First-principles data

| Formula | Space group | Method | Result |
|---|---|---|---|
| C8H14O12Sr2 | P21/c | HSE06 | calculated smallest direct gap 6.63 eV; bandgap calculated with spin–orbit coupling (SOC) 6.59 eV |
| Ca2MgNi4Sb3 | P-4m2 | r2SCAN | unscreened Drude plasma energy 4.00 eV; minimum unscreened plasma energy over polarizations 3.73 eV; lowest plasmon frequency 14.70 eV; −ε′/ε″ (633 nm) 0.36; opaque-surface solar absorptance α_sol 45 %; visible light transmission (VLT) through a 10 nm film 43 % |
| Ba3AlF9 | Pnma | r2SCAN | r2SCAN band gap without spin-orbit coupling 7.67 eV |
| CsTl2Sn2Cl7 | Imm2 | r2SCAN | r2SCAN band gap without spin-orbit coupling 2.44 eV |